polar orthorhombic (Pca21) Hf₀.₅Zr₀.₅O₂ with La on 6.25% of the cation sites and compensating vacancies on 1.56% of the O sites, one Hf₁₅Zr₁₅La₂O₆₃ quasi-random supercell as a single-domain (001) film, equibiaxial strain of -3%, Voigt axes set with 1 on the long axis and 3 on the polarization vector counted from the fluorite structure
functional: LDA
remark: not checked against measurements; functionals disagree widely
effective piezoelectric coefficient d33,f of a clamped film along the film normal: -2.00 pm/V

substrate-free Hf₀.₅Zr₀.₅O₂ film with a thickness of 5 cation layers, cut parallel to the (111) plane of the polar Pca21 crystal, polar axis along c, alternating Hf/Zr layers, 4 extra O per 45 Å² on each face, bound as peroxide
functional: one-shot HSE06 on r2SCAN+rVV10 orbitals and geometries
remark: not checked against measurements; the k-mesh can miss a band edge
ionization potential (IP) on the positive-polarization side: 7.47 eV
IP (P⁻ surface): 8.58 eV
Eea (positively polarised face): 3.47 eV
electron affinity (negative polarization face): 4.58 eV
theoretical energy gap (counting any surface states): 4.00 eV

adsorbed CH₃CH₂NHCH₃ on the Ni-terminated (100) surface of δ-Ni₂Si (axis convention b < a < c)
functional: rev-vdW-DF2
nearest surface Ni distance from adsorbate N: 2.02 Å
C-C bond length of the adsorbed species: 1.51 Å
length of the longest C-N bond within the adsorbed species: 1.49 Å

aqueous conversion of [MnCl3(H2O)2]⁻ (trigonal bipyramidal, sextet) to [MnCl3(H2O)]⁻ (tetrahedral, sextet), stoichiometry completed with H₂O(l)
functional: PBE0-D3(BJ)/SMD//B3LYP-D4 with no outer waters
remark: not checked against measurements
standard Gibbs energy change at 25 °C: -7.3 kJ mol⁻¹